Simulation summary

C10H6Cl3NO2S (#2) | r2SCAN+rVV10 | mean atoms-in-molecules (AIM) basin volume for C 8.7 Å3 | mean atoms-in-molecules (AIM) basin volume for H 6.5 Å3 | mean atoms-in-molecules (AIM) basin volume for O 16.0 Å3 | mean atoms-in-molecules (AIM) basin volume for N 15.1 Å3 | mean atoms-in-molecules (AIM) basin volume for S 21.1 Å3 | mean atoms-in-molecules (AIM) basin volume for Cl 28.3 Å3
Cs3Eu4Cl12 (#204) | r2SCAN+U | mean Eu spin moment together with the spin it induces in its surroundings 6.72 μB
ZnNiFe4O8 (#160) | r2SCAN+U | band gap pressure coefficient -9.6 meV/GPa | theoretical dE_g/d ln V 1.83 eV | theoretical rate of change of the minimum vertical gap with the natural logarithm of volume -0.22 eV | fractional change in magnetic moment per fractional change in volume 0.08 | bulk modulus (K) 191 GPa
CsCoRe2O8 (C2/m) | r2SCAN+U | effective density of states in the valence band at 300 K 1.6e+20 per cm³ | energy separation to the next valence band of the same spin 0.05 eV | ΔE to VB top of opposite spin 1.23 eV
CaMgIn2 (#225) | r2SCAN | bare Drude plasma energy 5.24 eV | lowest plasmon energy 11.27 eV | −ε′/ε″ (633 nm) 2.0 | solar absorptance αs (opaque) 22 % | daylight transmittance of a 10 nm film 42 % | interband ε2 averaged over 800–2500 nm 43
VMoPd4 (#123) | r2SCAN | Fermi-level density of states 0.65 per eV per atom
zinc phosphorus triselenide (#12) | r2SCAN+rVV10 | elastic constant C44 7.3 GPa | elastic constant C55 6.9 GPa | elastic constant C66 35.7 GPa | elastic constant C15 2.6 GPa | elastic constant C25 -2.8 GPa | elastic constant C35 -0.4 GPa
MgPt2Zn5 (#71) | r2SCAN | Re εr at 633 nm wavelength -12 | ε2 at 633 nm 14